With PBEsol, we obtain for Hg3Te7Zn4 [Cm] a θ_D^el of 178.6 K.
With PBEsol, we obtain for As2BaNb [R-3m] a θ_D^el of 292.5 K.
With r2SCAN, we obtain for SrCaCuO2F2 [Cmcm] (on the lattice of SrPbCuO2F2) a θ_D^el of 423.5 K.
With PBEsol, we obtain for Na2S4SbSc [P2/m] a θ_D^el of 368.4 K.
With PBEsol, we obtain for CdMg3SeTe4Zn [Cm] a θ_D^el of 188.5 K.
Calculations on GaAl4As5 [I-4m2] with MACE-MPA-0 (machine-learned potential) yield a θ_D^el of 347.1 K.
Calculations on AuCaF5 [P-1] with PBE0+SOC yield a θ_D^el of 192.8 K.
Calculations on Hg3Mg2Si4Sr2Zn [Cm] (same cell size and shape as Sr2Mg2ZnCu3Si4) with r2SCAN yield a θ_D^el of 317.7 K.